First-principles data

- CaB₂C₂ (space group I4/mcm): evGW0@r²SCAN calculated band gap 1.15 eV